DFT results

## MgCo2Si [P4/mmm]
DFT-r2SCAN results
(ρλ)_max (worst transport axis): 19.7 ×10⁻¹⁶ Ω m²

## TaNbNi14 [P4/mmm]
DFT-r2SCAN results
(ρλ)_max (worst transport axis): 30.2 ×10⁻¹⁶ Ω m²
spin polarisation of the current: 23 %

## Fe2Rh6Pt [C2/m]
DFT-r2SCAN results
(ρλ)_max (worst transport axis): 18.4 ×10⁻¹⁶ Ω m²

## Y2CuGe4 [Amm2]
DFT-r2SCAN results
(ρλ)_max (worst transport axis): 52.3 ×10⁻¹⁶ Ω m²